formula & space group & system & method & result \\
\hline
Mg2PdAu6 & C2/m & (010) surface, 3.9 Å film & DFT-HSE06 & electron work function 4.62 eV \\
YbNi2Ge2(100) surface & I4/mmm & 4.0 Å thin film & DFT-r2SCAN & ⟨d_NN⟩ 2.386 Å; extent of the slab's atomic coordinates along the surface normal 2.600 Å; smallest interatomic separation 2.303 Å \\